DFT results

With rSCAN, we obtain for tetragonal Fe2TeS6 (space group #136) (at 5 GPa) a net magnetization of 0.45 μB/atom.
Calculations on cubic MgMnIrPt (space group #216) with LDA (remark: not the ground state) yield a net magnetization of 1.00 μB/atom.
Calculations on ReCo2Ge (space group Fm-3m) (on the lattice of MnCo2Ge) with LDA yield a net magnetization of 0.17 μB/atom.
Calculations on Fe3Al2 (space group Fdd2) (-2.4% biaxial strain in the (010) plane) with OFR2 yield a net magnetization of 1.24 μB/atom.
With r²SCAN, we obtain for Mn2Pd4SiGe (space group Amm2) (spins alternating (010) planes) a net magnetization of 0.00 μB/atom.
With PBEsol+SOC, we obtain for orthorhombic Ti2CoAl3 (space group #65) a net magnetization of 0.16 μB/atom.
With PBEsol, we obtain for orthorhombic FeCo3Pd (space group #44) a net magnetization of 1.58 μB/atom.
Calculations on UGeSe (space group I4/mmm) (+1% uniaxial strain along [001]) with mBEEF yield a net magnetization of 0.71 μB/atom.
Calculations on tetragonal MnBiO4 (space group #141) (spins 90° spiral) with LDA+U yield a net magnetization of 0.00 μB/atom.
With PBEsol, we obtain for orthorhombic Hf2TiVO8 (space group #25) (at 1.5 GPa) a net magnetization of 0.08 μB/atom.
Calculations on orthorhombic Ca2VO3 (space group #71) with LDA yield a net magnetization of 0.00 μB/atom.
Calculations on Ru13Sn3 (space group Pm-3m) with LDA yield a net magnetization of 0.30 μB/atom.